Simulation summary

Q: What does PET-MAD-S 1.6+D3(BJ) (machine-learned potential) give for KAu3S2 (C2/m, monoclinic) (remark: doubtful: it relaxed to a cell whose proportions differ from the given one's by over 8%)?
A: The volume is 24.0 Å³/atom.